DFT results

| Crystal | Space group | Case | Method | Result |
|---|---|---|---|---|
| lanthanum cobalt silicide La<sub>2</sub>Co<sub>2</sub>Si | R-3m | - | PBEsol | density of states within about 0.2 eV of the Fermi energy 1.115 states/eV per atom |
| NbFe<sub>4</sub>Rh intermetallic | F-43m | parallel magnetic moments | WC | density of states within about 0.2 eV of the Fermi energy 1.093 states/eV per atom; spin polarization near the Fermi level -12.78 %; highest spin moment of any atom 1.865 Bohr magnetons |